Calculated properties

formula  symmetry  theory  remark  wavenumber of the lowest-lying optical phonon at the Brillouin zone centre (negative if imaginary) [cm⁻¹]
Zr3IrRh2Zn3  No. 189  PET-OMAD-S (machine-learned potential)  -  97.94
Sc2PBi  No. 160  PET-OMAD-S (machine-learned potential)  -  87.93
CaPd4P2  No. 136  DFT-PBEsol  -  68.03
TiIn3  I4/mmm  DFT-PBEsol  -  82.73
IrCoGe2  No. 225  PET-OMat-S (machine-learned potential)  -  126.0
Sr2Sc2O5  C2/m  DFT-PBEsol  -  100.6
Nb2IrSi2  No. 127  PET-OMat-S (machine-learned potential)  -  57.57
CaPtGe  No. 14  DFT-PBEsol  -  51.00
CrAsTe  P213  PET-OMat-S (machine-learned potential)  -  76.81
Ti2NbIn  No. 63  PET-OMat-S (machine-learned potential)  -  83.24
SrPd2Sb  No. 62  DFT-PBEsol  -  -44.68
SnPtS3Se  No. 8  SevenNet-0+D3(BJ) (machine-learned potential)  -  40.25
Fr2Na3I5  No. 12  PET-MAD-S 1.6 (machine-learned potential)  -  28.15
AuAg4In  No. 65  DFT-PBEsol  -  70.26
TiV2Mn  Immm  SevenNet-0 (machine-learned potential)  doubtful: it relaxed to a cell whose proportions differ from the given one's by over 8%  142.2
Sc2Pd3Sn2  R3m  DFT-PBEsol  -  68.84
Fe5Co3PdNi  No. 99  SevenNet-l3i5 (machine-learned potential)  -  71.56
Cd5SeTe4  No. 44  PET-OMat-S (machine-learned potential)  -  29.74
CaZnIn  P-62m  MACE-MPA-0 (machine-learned potential)  -  53.15
Sc2FeAg  No. 123  PET-OMat-S (machine-learned potential)  -  98.00
LaYZn2In2  No. 164  PET-MAD-S 1.6 (machine-learned potential)  -  11.83
Pt2AuAg8  C2/m  PET-OMat-S (machine-learned potential)  -  65.05
Co2AgCu2Al5  Cm  EAM (force field)  doubtful: it relaxed to a cell whose proportions differ from the given one's by over 8%  -41.52
NbCo6Al5  Cmmm  DFT-PBEsol  -  148.1
Y2Sc2CSb2  No. 139  PET-MAD-S 1.6 (machine-learned potential)  -  79.34
MnCoGe  No. 189  DFT-r2SCAN  doubtful: it relaxed to a cell whose proportions differ from the given one's by over 8%  93.10
HgZn4Te5  No. 160  Stillinger-Weber (force field)  -  27.18
Cu2HfSe3  No. 12  DFT-PBEsol  -  40.45
BaSrZnAl  No. 160  DFT-PBEsol  -  54.72
VNi5  No. 12  DFT-PBEsol  -  183.1
ZrV3C4  No. 166  PET-MAD-S 1.6 (machine-learned potential)  -  141.9
CaY2Au3  No. 123  PET-OMat-S (machine-learned potential)  -  39.12